DFT results

crystal & symmetry & method & result \\
\hline
CaGeTe2 & R-3m & DFT-HSE06 & computed Eg 2.08 eV \\
intermetallic AcPd3 & Pm-3m & DFT-r2SCAN & phonon-limited resistivity at room temperature along the most conductive direction (r2SCAN) 6.92 μΩ-cm; ratio of the largest to the smallest principal resistivity calculated with r2SCAN 1; r2SCAN electron-phonon resistivity at 77 K in the Ziman approximation 1.45 μΩ-cm; r2SCAN relative temperature coefficient of the electron-phonon resistivity, d(ln ρ)/dT, at room temperature 0.34 % per K; Drude momentum relaxation time at room temperature calculated with r²SCAN 31.6 fs; r2SCAN plasma frequency 4.73 eV \\